DFT results

Crystal & Space group & Method & Resistivity times mean free path, ρλ (in the basal plane) [10⁻¹⁶ Ω m²] & Resistivity times mean free path, ρλ (along c) [10⁻¹⁶ Ω m²] & Poisson's ratio (Hill average) & Longitudinal speed of sound in a polycrystal [km/s] & Transverse speed of sound in a polycrystal [km/s] & Elastic Debye temperature [K] \\
\hline
Ta2Ru3Al & P4/mmm, #123 & GGA-PBEsol & 8.704 & 60.91 & 0.343 & 5.362 & 2.624 & 357.9 \\